Computed values

## α-cristobalite SiO2 (101) with silanol number αOH = 4.9 nm⁻² (single silanols), Sn atom (bonded to 4 F, and to 2 O of the surface) of intact adsorbed SnF4, coverage 0.61 per nm²
PBEsol ΔSCF on r2SCAN+rVV10 geometries results
remark: its lab check passed, but had no case like this; its calibration, in a metal, may not carry over
Sn 3d5/2 core-electron binding energy (CEBE) from the adsorbate-free substrate's vacuum level on a scale anchored to one measured line: 493.64 eV